Simulation summary

| Formula | System | Method | Remark | Result |
|---|---|---|---|---|
| freestanding HfO₂ membrane with (001) faces and 2 cation layers, derived from the polar oIII polymorph (Pca2_1) | polar axis c, with 1 × (OH⁻ added on the positive face and H⁺ added on the negative face) per 26 Å² cell | r2SCAN+rVV10 | not checked against measurements | effective coordination number in cation layer 1, counted from the positively polarized surface 5.4; effective coordination number in cation layer 2, counted from the positively polarized surface 5.7 |
| a free-standing (111) film of 6 cation layers cut from monoclinic (P21/c) Hf0.5Zr0.5O2 | Hf and Zr in alternate planes, bare | r2SCAN+rVV10 | not checked against measurements | effective coordination number (ECoN) of cation layer 1, counted from the surface (average of the two surfaces) 5.55; effective coordination number (ECoN) of cation layer 2, counted from the surface (average of the two surfaces) 6.7; effective coordination number (ECoN) of cation layer 3, counted from the surface (average of the two surfaces) 6.7 |